Computed values

Calculations on Sc$_2$TiAl$_6$ (I4$_1$/amd) with a calculation of the electrons' pair interaction (RPA screening on LDA's bands) yield a screened Coulomb repulsion μ of 0.26.

With a calculation of the electrons' pair interaction (RPA screening on LDA's bands), we obtain for Na$_3$SrNb$_4$O$_{12}$ (Im-3) a screened Coulomb repulsion μ of 0.28.

With a calculation of the electrons' pair interaction (RPA screening on LDA's bands), we obtain for Ni$_{12}$Zn$_3$GaN$_3$ (R-3m) a screened Coulomb repulsion μ of 0.50.